At the r2SCAN on HSE06 geometries level, a Nb–Sr defect pair (NbHf–SrHf) in monoclinic HfO2 [P2_1/c] (charge -2, spin 1/2, about C1 symmetry, nucleus: Hf with 7 O at 2.07 to 2.26 Å, 3.43 Å from the atom with the most spin) (remark: hardly checked against measurements for such a metal; the isotropic part lacks core polarization) shows an isotropic ¹⁷⁷Hf hyperfine coupling a of 5.18 MHz and an axial ¹⁷⁷Hf hyperfine coupling b (A∥ = a + 2b) of 0.24 MHz.